Simulation summary

At the RPBE level, Cl diffusion along the Σ3 (111)[1-10] symmetric tilt grain boundary in fcc Cu (remark: the same calculation in r2SCAN missed its lab check) shows a segregation energy from the energetically most favorable site in bulk copper (negative if exothermic) of 0.01 eV.